Li4Sr3Si2N6 [C2/m], neutral Sr vacancy (16-fold site), 45-atom cell | r2SCAN meta-GGA (remark: doubtful: the moment doesn't fit the electron count, so bands are partly filled on this k-mesh) | net spin moment of the cell: 1.786 μB | largest spin moment on one atom: 0.178 μB
NiSnF6 (nickel tin fluoride) [R-3], platinum dopant on a tin site (PtSn), 1 out of 4 | PBEsol+U | net spin moment of the cell: 8 μB | largest spin moment on one atom: 1.849 μB